Within transition-state theory on r2SCAN+rVV10, the reaction O-H* + HfCl4 → O-HfCl3* + HCl at a full inhibitor layer of p-toluidine (bound by toluidine + OH* → C7H8N* + H2O; 4.2 per nm²) on amorphous HfO2 with 6.7 OH per nm² (1.19 nm² cell, gas at 10 Pa) (remark: not checked against measurements; an unconfirmed saddle; one patch of a glass that a learned potential made; other bonds change too; with estimated vibrations) is found to have a log10 of the net rate per site in s⁻¹ at 150 °C, ignoring competing reactions of -17.0, a log10 of the net rate per site in s⁻¹ at 250 °C, ignoring competing reactions of -14.0 and a log10 of the net rate per site in s⁻¹ at 350 °C, ignoring competing reactions of -11.9.